Calculated properties

Within MACE-MPA-0 (machine-learned potential), Cs3Nb2BiO9 [P-3m1] is found to have a second-order elastic constant C44 of 57.54 GPa, a Poisson's ratio (Voigt–Reuss–Hill average) of 0.120, a polycrystalline longitudinal elastic wave velocity vl of 4.600 km/s, a transverse wave speed cT in a polycrystalline solid of 3.022 km/s and a Debye temperature (elastic) of 392.4 K.
Co2GaGe2 [P-3m1] was studied in SevenNet-l3i5 (machine-learned potential), where its second-order elastic constant C44 equals 23.88 GPa, its Poisson's ratio (Voigt–Reuss–Hill average) equals 0.363, its polycrystalline longitudinal elastic wave velocity vl equals 4.703 km/s, its transverse wave speed cT in a polycrystalline solid equals 2.182 km/s and its Debye temperature (elastic) equals 304.1 K.
TaNbPd2 [P4mm] was studied in PET-MAD-S 1.6 (machine-learned potential), where its second-order elastic constant C44 equals 85.54 GPa and its Poisson's ratio (Voigt–Reuss–Hill average) equals 0.382.
Mg3PtSi3Ge2 [P-62m] was studied in PET-OMAD-S (machine-learned potential), where its second-order elastic constant C44 equals 15.94 GPa, its Poisson's ratio (Voigt–Reuss–Hill average) equals 0.405, its polycrystalline longitudinal elastic wave velocity vl equals 4.355 km/s, its transverse wave speed cT in a polycrystalline solid equals 1.738 km/s and its Debye temperature (elastic) equals 228.2 K.
hafnium monosilicide [Fm-3m] was studied in PBEsol, where its second-order elastic constant C44 equals 18.66 GPa, its Poisson's ratio (Voigt–Reuss–Hill average) equals 0.338, its polycrystalline longitudinal elastic wave velocity vl equals 4.537 km/s, its transverse wave speed cT in a polycrystalline solid equals 2.247 km/s and its Debye temperature (elastic) equals 283.5 K.
Within PET-MAD-S 1.6 (machine-learned potential), Rb2Na2SeTe [P4mm] is found to have a second-order elastic constant C44 of 9.74 GPa, a Poisson's ratio (Voigt–Reuss–Hill average) of 0.265, a polycrystalline longitudinal elastic wave velocity vl of 3.135 km/s, a transverse wave speed cT in a polycrystalline solid of 1.774 km/s and a Debye temperature (elastic) of 181.6 K.
SrMg5P4 [P-3m1] was studied in PET-OMAD-S (machine-learned potential), where its second-order elastic constant C44 equals 36.41 GPa, its Poisson's ratio (Voigt–Reuss–Hill average) equals 0.267, its polycrystalline longitudinal elastic wave velocity vl equals 6.152 km/s, its transverse wave speed cT in a polycrystalline solid equals 3.470 km/s and its Debye temperature (elastic) equals 416.9 K.
Within Stillinger-Weber (force field), Cd3Zn3S2Se4 [P3m1] is found to have a second-order elastic constant C44 of 30.61 GPa, a Poisson's ratio (Voigt–Reuss–Hill average) of 0.278, a polycrystalline longitudinal elastic wave velocity vl of 4.611 km/s, a transverse wave speed cT in a polycrystalline solid of 2.558 km/s and a Debye temperature (elastic) of 293.4 K.